* BPSG with an atomic ratio B:P:Si = 3:2:14 (modeled as Si$_{28}$B$_{6}$P$_{4}$O$_{75}$), one triplet O2 molecule, most stable site in a single supercell, center 2.84 Å from the nearest unperturbed host atom, shortest guest–host distance d(O–O) = 2.89 Å: PBE0-D3(BJ) on r2SCAN+rVV10 geometries (remark: not checked against measurements; the glass is a bond-switching model; the search can miss sites where the gas takes an electron or reacts) energy of solution from the gas phase (negative if energetically favourable) -0.17 eV
* surface reaction NH$_{3}$* + O* ⟶ NH$_{2}$* + OH* on the Rh(111) slab: harmonic transition-state theory on rev-vdW-DF2 (remark: this method missed its lab check on barriers; a lower minimum lies just before the saddle) log10(k$_{f}$/s⁻¹) at 200 °C, per site at unit coverages 2.2, log10(k$_{f}$/s⁻¹) at 300 °C, per site at unit coverages 4.0, log10(k$_{f}$/s⁻¹) at 400 °C, per site at unit coverages 5.3
* fragmentation of adsorbed CHCN into CH and CN adspecies on Si-terminated NiSi$_{2}$(111): harmonic transition-state theory on rev-vdW-DF2 (remark: this method missed its lab check on barriers) log10 k$_{f}$(200 °C) in s⁻¹ -5.9, log10 k$_{f}$(300 °C) in s⁻¹ -2.6, log10 k$_{f}$(400 °C) in s⁻¹ -0.3, log10(k$_{rev}$/s⁻¹) at 300 °C, per site at unit coverages 3.8
* electron-attachment-induced ligand dissociation of gaseous Ru(CO)$_{3}$(py) into Ru(CO)$_{3}$⁻ and py, py: pyridine: r2SCAN-D4//ωB97X-D3(BJ) (remark: not checked against measurements) thermodynamic threshold (T = 0 K) -0.29 eV
* gas-phase electron–C$_{2}$H$_{3}$Cl collision process yielding the CH$_{2}$CCl⁺ fragment ion, a neutral H atom and 2 free electrons, parent molecule: chloroethylene: ωB97M-V//ωB97X-D3(BJ) thermodynamic threshold (T = 0 K) 12.64 eV
* GaN (gallium mononitride), $\mathrm{v_{Ga}}$-mediated $\mathrm{B_{Ga}}$ diffusion, path: the lowest for long-range travel, charge -3: r²SCAN (remark: not checked against measurements) E$_{m}$ 2.06 eV
* CaCu5-type Cu$_{5}$Y (P6/mmm): RPBE (remark: not checked against measurements) a-axis Drude plasma energy squared 21.6 eV², ħ²ω_p² (Drude, E ∥ c) 55.2 eV²
* a-GaZnO (Ga:Zn = 1:2), O atom (bonded to 2 Ga and 1 Zn; to 2 Ga and 2 Zn without the defect; 2.26 Å from the defect) at an O vacancy holding two H (charge +2; as one H on metal and a hydroxyl; the missing O was bonded to 1 Ga and 3 Zn; nearest metals Ga at 1.9 Å, Zn at 1.9 Å, Zn at 2.1 Å, Zn at 2.8 Å and Zn at 3.3 Å): HSE06 on r2SCAN geometries (remark: such values missed their lab check; a learned potential made the glass; the sign means little, as η is near 1) C_Q(¹⁷O) 3.79 MHz